Calculations on aurous sulfide (Pn-3m, no. 224) with rMS-RPBEl yield a calculated minimum direct band gap of 2.242 eV.

With optPBE-vdW, we obtain for VNO2F6 (Cmmm, no. 65) (under 2 GPa pressure) a calculated minimum direct band gap of 2.984 eV.

With r2SCAN+D3(BJ), we obtain for zinc metatitanate (Cmc21, no. 36) (uniaxially strained by +3% along [010]) a calculated minimum direct band gap of 2.634 eV. As measured, unstrained ZnTiO3 (R-3) has a band gap of 3.1 eV.

With r2SCAN+D3(BJ), we obtain for Ga3NPAs (Imm2) (on the lattice of Al3NPAs) a calculated minimum direct band gap of 0.360 eV.

With TPSSh, we obtain for CaV2O6 (C2/m) (-1% uniaxial strain along [001]) a calculated minimum direct band gap of 3.910 eV.

Calculations on Ag2ZnSiO4 (Pc) (+1.5% biaxial strain in the (001) plane) with rVV10 yield a calculated minimum direct band gap of 0.539 eV.

With hybrid DFT (HSE06), we obtain for MgAl2O4 (Cmcm) (+1% uniaxial strain along [001], other dimensions held) a calculated minimum direct band gap of 6.984 eV.

With r2SCAN+SOC, we obtain for NaPt2Se3 (R-3m, no. 166) a calculated minimum direct band gap of 0.795 eV.

With B1WC, we obtain for 2H-carborundum (P63mc, no. 186) a calculated minimum direct band gap of 5.055 eV. In experiments on SiC (3C, F-43m), the smallest direct gap is 6.0 eV (298 K).

With SOGGA11-X, we obtain for CdAlAsS (R3m, no. 160) (lattice parameters set to CdGaAsS values) a calculated minimum direct band gap of 3.828 eV.

Calculations on LiO2Cl (Cmcm) with HSE06+D3 yield a calculated minimum direct band gap of 5.293 eV.

With LAK, we obtain for Na6AgAuO2 (P-6m2) a calculated minimum direct band gap of 1.011 eV.